Simulation summary

We ran G0W0@r²SCAN on Cs2Ca3I8 in C2/m and found that its minimum over k of Ec(k) − Ev(k) in r2SCAN-based G0W0 is 6.60 eV and its Eg,dir − Eg (G0W0 on r2SCAN) is 0.00 eV.

When V3AlC2 in P63/mmc is calculated with r2SCAN, the calculated band-gap energy is 0.00 eV.

We ran r²SCAN+U on Ca2TaMoO6 in P21/c and found that its site magnetic moment (max.) is 1.70 μB, its saturation magnetization is 0.00 T and its energy of the lowest non-ferromagnetic order relative to the ferromagnetic state is -14 meV per magnetic atom.

We ran PBEsol+DMFT at 600 K with a fixed double counting, paramagnetic on Mn2FeB2 in P4/mbm and found that its charge gap of the paramagnetic DMFT solution is 0.0 eV, its DFT+DMFT mass enhancement factor is 3.37, its DMFT electronic specific heat coefficient per formula unit is 86.4 mJ/(mol K²), its largest equal-time local moment along one axis in DMFT is 2.32 μB and its largest persistent on-site moment along one axis in the paramagnetic DMFT solution is 1.38 μB.

We ran GW (G0W0@HSE06) on TeSe3O9 in Cc and found that its calculated band-gap energy is 4.77 eV.

When Li3TmNi8 in R3m is calculated with r2SCAN (remark: 4f moments left out), the magnetic moment is 0.00 μ_B/atom.

We ran r2SCAN on CoRu3 in P63/mmc and found that its ΔHf is 0.13 eV atom⁻¹.

When rock-salt DyP is calculated with r2SCAN, the ΔHf is -1.88 eV atom⁻¹.